With r2SCAN+rVV10, we obtain for one triplet O2 molecule in Si4O5N2 with an amorphous structure (static geometry at the minimum-energy site of one simulation cell, centre 2.67 Å from the closest atom of the guest-free glass, closest contact O···O = 2.77 Å) (remark: a learned potential made the glass; the search can miss sites where the gas takes an electron or reacts) a harmonic wavenumber ν̃ of the highest-frequency guest mode in a rigid glass matrix of 1630 1/cm, a 2nd highest harmonic frequency from the guest-only partial Hessian of 170 1/cm, a 3rd largest harmonic wavenumber of the guest species with the host immobilized of 150 1/cm, a 4th highest harmonic normal-mode frequency of the gas species with the glass network fixed of 120 1/cm, a 5th highest harmonic normal-mode frequency of the gas species with the glass network fixed of 100 1/cm and a 6th highest harmonic normal-mode frequency of the gas species with the glass network fixed of 60 1/cm.